According to PBEsol, RbPb2Cl5 (space group I4/mcm) has a volume of 28.1 Å³/atom. According to r2SCAN, LiCd<sub>2</sub>SbTe (space group No. 160) has a volume of 30.9 Å³/atom.